Computed values

Within ωB97X-D3(BJ), the gas-phase ligand exchange Ti(N(CH3)2)2Cl2 + Si2H6 → TiH(N(CH3)2)Cl2 + CH3N(CH3)SiH2SiH3 is found to have an interatomic distance R(Ti-H) of the newly created bond in the first product of 1.67 angstrom, a Mayer bond order of the new Ti-H bond in the first product of 0.95, a Hirshfeld partial charge on the Ti atom of the first product of 0.43 e, a d(Si–N) of the new bond in the second product of 1.72 angstrom, a Mayer bond order of the new Si-N bond in the second product of 1.12 and a Hirshfeld partial charge on Si at the reaction center of the second product of 0.26 e.
the product complex of the gas-phase ligand exchange MoH2Cp2 + TiCl4 → MoHCp2Cl + TiHCl3 (singlet) was studied in ωB97X-D3(BJ), where its Ti–H separation for the bond created by the reaction equals 1.64 angstrom and its Mayer bond order for the titanium–hydrogen bond established in the course of the reaction equals 0.92.